DFT results

[r2SCAN+rVV10] Pm-3m Ca₃BiN(100) with a P-6m2 MoP(10-10) overlayer (remark: this method failed a lab check: work of separation): work per unit area to separate the interface into two free surfaces = 1.75 J/m^2
[r2SCAN+rVV10 with HSE06 band edges] P-4m2 InGaSb₂(100) [zincblende (110)]/F-43m InAs(110) (remark: not checked against measurements): valence band lineup (InGaSb₂ measured from InAs) = 0.66 eV, conduction band lineup (InGaSb₂ measured from InAs) = 0.49 eV
[r2SCAN+rVV10 with HSE06 band edges] Pnma GeSe(001)/F-43m SiGe(110): valence band lineup (GeSe measured from SiGe) = -0.31 eV, conduction band lineup (GeSe measured from SiGe) = 0.02 eV
[r2SCAN+rVV10 with HSE06 band edges] Cmcm TaB(001)/P6₃/mmc MoTe₂(0001) (remark: this method failed a lab check: a barrier's change between two metals on one substrate): Schottky barrier to the conduction band = 0.25 eV, Schottky barrier to the valence band = 0.96 eV
[r2SCAN with HSE06 band edges] crystalline AgW in contact with a-Al₂O₃ (remark: a learned potential made the glass; doubtful): Schottky barrier to the valence band = 4.257 eV
[r2SCAN+rVV10 with HSE06 band edges] C2/m As₂Te₃(100)/P4/nmm LaCuOS(001): valence band lineup (As₂Te₃ measured from LaCuOS) = -0.01 eV, conduction band lineup (As₂Te₃ measured from LaCuOS) = -2.20 eV
[DFT (r2SCAN)] ZnO(000-1) with a WN overlayer: γ_int = -1.24 J/m^2
[r2SCAN+rVV10 with dielectric-dependent hybrid r2SCAN band edges] I-42d MgGeP2(110) on F-43m SiGe(110) (remark: not checked against measurements): valence band lineup (MgGeP₂ measured from SiGe) = -1.25 eV, conduction band lineup (MgGeP₂ measured from SiGe) = 0.00 eV
[r2SCAN+rVV10 with HSE06 band edges] P63/mmc PtSb(10-10) on P63/mmc WSe2(0001) (remark: this method failed a lab check: a barrier's change between two metals on one substrate): Schottky barrier to the conduction band = 0.88 eV, Schottky barrier to the valence band = 0.54 eV
[hybrid DFT (HSE06)] type-B CoSi₂ contact on Si(111), CoSi₂(111)∥Si(111), with Ga dopant atoms on interfacial Si sites, incorporated dose: 1.95x10^14 at/cm2 (remark: the contact is strongly strained; an idealized interface; the same calculation in r2SCAN failed its lab check): relative energy E_rel on an interior Si lattice site (main interface site taken as zero) = 0.99 eV, energy at the substitutional site in the third Si atomic layer relative to the main interface site = 0.84 eV, energy with respect to the main interfacial site when replacing silicon in the first atomic layer of CoSi₂ = 0.00 eV, site energy when replacing silicon in the interior of CoSi₂, with the main interface site taken as zero = 0.65 eV
[HSE06 + spin-orbit coupling] junction between In₀.₁₈₇₅Al₀.₁₂₅Ga₀.₆₈₇₅N and AlN (substrate: GaN(0001)) (remark: this method failed a lab check: barrier for holes): valence band lineup (In₀.₁₈₇₅Al₀.₁₂₅Ga₀.₆₈₇₅N measured from AlN) = 0.593 eV
[DFT (r2SCAN)] Ga₂AsSb(110) with a Ti₃Pt overlayer: γ_int = 0.34 J/m^2